{"formula": "Sr2PtAu", "sg": "#123", "xc": "PET-OMat-S (machine-learned potential)", "Voigt–Reuss–Hill shear modulus [GPa]": 21.06, "Hill-averaged Young's modulus [GPa]": 54.73, "C11 [GPa]": 76.67, "C12 [GPa]": 31.47, "C13 [GPa]": 29.77, "C33 [GPa]": 74.10}
{"formula": "PtNi2Cu3", "sg": "#187", "xc": "hybrid DFT (HSE06)", "minimum optical phonon frequency ω_min at the Γ point (imaginary modes negative) [1/cm]": 45.34}